Ca2ZnRhO6 (P21/c)
functional: HSE06 hybrid DFT
calculated VBM–CBM gap: 1.30 eV

tetragonal Ag2F6Hf (P42/mnm)
functional: r2SCAN meta-GGA
calculated VBM–CBM gap: 2.73 eV

tetragonal Ba4Ce3O10 (I4/mmm)
functional: HSE06 hybrid DFT
calculated VBM–CBM gap: 4.34 eV

LaZnSnH (P4/nmm)
functional: HSE06 hybrid DFT
calculated VBM–CBM gap: 0.00 eV

orthorhombic BaNa3Sb3Sr2 (Amm2)
functional: HSE06 hybrid DFT
calculated VBM–CBM gap: 1.57 eV

cubic CuNiPtZn (F-43m)
functional: r2SCAN meta-GGA
calculated VBM–CBM gap: 0.00 eV

rhombohedral O3SY3 (R-3)
functional: HSE06 hybrid DFT
calculated VBM–CBM gap: 1.39 eV

tetragonal MgRu2Sn (P4/mmm)
functional: HSE06 hybrid DFT
calculated VBM–CBM gap: 0.00 eV

SrAlPuO6 (P-31c)
functional: r2SCAN meta-GGA
calculated VBM–CBM gap: 1.77 eV

monoclinic Ga4NbO8 (C2/m)
functional: HSE06 hybrid DFT
calculated VBM–CBM gap: 1.47 eV

monoclinic CuNa2O12P4 (C2/c)
functional: r2SCAN+U
calculated VBM–CBM gap: 2.92 eV

orthorhombic Ag5Br8Cr (Cmmm)
functional: HSE06 hybrid DFT
calculated VBM–CBM gap: 1.70 eV

Sm2SiO4Se (Pbcm)
functional: HSE06 hybrid DFT
remark: 4f levels left out
calculated VBM–CBM gap: 3.66 eV

Li2Cu2HfS4 (C2/m)
functional: HSE06 hybrid DFT
calculated VBM–CBM gap: 1.21 eV

triclinic BaMgNbO6Y (P1)
functional: HSE06 hybrid DFT
calculated VBM–CBM gap: 5.02 eV

FeTiF6 (C2)
functional: r2SCAN+U
calculated VBM–CBM gap: 1.66 eV